First-principles data

Compound & Symmetry & Functional & Remark & Compression modulus [GPa] & expt. \\
\hline
tungsten oxide WO$_{3}$ & Cc, No. 9 & GGA-PBEsol & - & 63 & WO3 (P21/c): bulk modulus = 27 GPa \\
TaNi2Al5 & I4/mmm & PET-OMat-S (machine-learned potential) & - & 137 & - \\
manganese gallium silicide MnGaSi & I4/mmm, No. 139 & GGA-PBEsol & - & 151 & - \\
yttrium platinum sulfide Y$_{5}$PtS$_{4}$ & I4/mmm, No. 139 & SevenNet-l3i5 (machine-learned potential) & - & 90 & - \\
V$_{5}$Cu intermetallic & P2/m, No. 10 & GGA-PBEsol & doubtful: it relaxed to a cell whose proportions differ from the given one's by over 8% & 193 & - \\
barium zinc nickel oxide Ba$_{3}$ZnNi$_{2}$O$_{6}$ & C2, No. 5 & rigid-ion Morse (force field) & - & 75 & - \\
SrMgZn intermetallic & P$\bar{6}$m2, No. 187 & MACE-MPA-0 (machine-learned potential) & - & 25 & - \\
potassium indium fluoride KIn$_{2}$F$_{7}$ & Cmmm, No. 65 & PET-MAD-S 1.6 (machine-learned potential) & - & 78 & - \\
Ag$_{2}$Hg$_{6}$BiSbO$_{12}$ & R$\bar{3}$, No. 148 & r²SCAN & - & 55 & - \\
ordered Ca$_{3}$Sn$_{0.75}$Si$_{0.25}$O & Im$\bar{3}$m, No. 229 & GGA-PBEsol & - & 61 & - \\
Cs5KH4F2 & C2/m & r²SCAN & - & 13 & - \\
Ni$_{2}$In$_{3}$Sn intermetallic & Pn$\bar{3}$m, No. 224 & HSE & - & 92 & - \\
RuNi$_{2}$Ga$_{3}$ intermetallic & P4/mmm, No. 123 & GGA-PBEsol & - & 190 & - \\
yttrium zirconium arsenide YZrAs & I4/mmm, No. 139 & PET-OMAD-S (machine-learned potential) & - & 90 & - \\
K$_{4}$AuBr$_{2}$Cl & P2/m, No. 10 & GGA-PBEsol & - & 15 & - \\
Ba4AgAuO4F2 & C2/m & HSE & - & 48 & - \\
Ba2LaTaO6 & C2/m & r²SCAN & - & 132 & - \\
CsKPdH6 & F-43m & WC & - & 14 & - \\
Nb$_{8}$Ni$_{3}$Pt intermetallic & C2/m, No. 12 & GGA-PBEsol & - & 205 & - \\
strontium iridium nitride Sr$_{2}$IrN$_{2}$ & I4/mmm, No. 139 & PET-MAD-S 1.6 (machine-learned potential) & - & 73 & - \\
Ta$_{9}$Mo intermetallic & C2/m, No. 12 & MACE-MPA-0 (machine-learned potential) & - & 215 & - \\
Ca6SiGeN6 & R3 & r²SCAN & - & 87 & - \\
Ca2SnTe3 & Immm & GGA-PBEsol & - & 42 & - \\
ordered TiRhAs$_{0.5}$P$_{0.5}$ & P$\bar{4}$m2, No. 115 & r²SCAN & - & 178 & - \\